Calculations on a neutral Se vacancy (site 1 of 3) in Pb2Cd2SSe3 in P1 (32-atom cell, from the pure elements) with r²SCAN+rVV10 (remark: doubtful: it includes the strain energy of another functional's geometry) yield a formation energy of 2.81 eV. Calculations on the neutral Hf self-interstitial in hcp Hf (36-atom cell, from the pure elements) with PBEsol (remark: doubtful: two programs disagree under PBEsol) yield a formation energy of 4.52 eV. With PBEsol, we obtain for a neutral Mo vacancy (site 2 of 7) in W3Mo13 in Amm2 (32-atom cell, Mo-rich) (remark: doubtful) a formation energy of 3.02 eV. With PET-OMAD-S (machine-learned potential), we obtain for a neutral W vacancy (site 1 of 3) in W3ReS2Se6 in Pm (24-atom cell, from the pure elements) (remark: doubtful: it includes the strain energy of another functional's geometry) a formation energy of 4.88 eV.